| formula | space group | method | G-modulus [GPa] | E [GPa] |
|---|---|---|---|---|
| Zr2WCd2 | I4/mmm | r2SCAN | 40 | 105 |
| Nb2BS2 | R-3m | r2SCAN+rVV10 | 50 | 122 |